rhombohedral lithium bismuth titanium oxide LiBiTi2O6 (space group #146) was studied in MACE-MPA-0 (machine-learned potential), where its volume equals 12 A^3/atom.